Task: estimate the rev-vdW-DF2 result for Al(Me-AMD)(CH3) adsorbed on Al/Ir-terminated IrAl(110) (Me-amd: N,N'-dimethylacetamidinate).
Answer: minimum adsorbate–surface Al–Ir distance 2.45 Å, shortest Al(adsorbate)–Al(surface) bond length 2.96 Å, minimum adsorbate–surface N–Al distance 2.16 Å, largest Al-C bond length inside the adsorbate 2.44 Å, largest Al-N bond length inside the adsorbate 2.03 Å and largest C-N bond length inside the adsorbate 1.47 Å